- MnZnS2 (P-4m2), on the lattice of MnZnSe2: r2SCAN meta-GGA magnetic moment 0.00 μ_B/atom
- Ru4V3Zr (No. 229): AM05 magnetic moment 0.22 μ_B/atom
- CoC2N2S2 (C2/m), at 1.5 GPa: r2SCAN+rVV10 magnetic moment 0.43 μ_B/atom
- Ti3HfCu2 (P4/mmm), on the lattice of Sc3HfCu2: HSE06 hybrid DFT magnetic moment 0.28 μ_B/atom